According to optB88-vdW//rev-vdW-DF2, the dissociation of adsorbed CH3CH2OH into adsorbed CH2CH2OH and H on I-precovered Mo(110) (5.3 I atoms per nm²) (in-plane cell area 1.12 nm²) (remark: the same calculation in rev-vdW-DF2 missed its lab check on clean surfaces' barriers; the barrier may be too high, as the path starts above the reactants' lowest state) has a transition-state energy relative to the separately adsorbed products of 0.99 eV, a transition-state energy relative to the gas-phase reactant of 0.39 eV and an ETS(covered) − ETS(clean), both relative to the gas phase of 0.64 eV.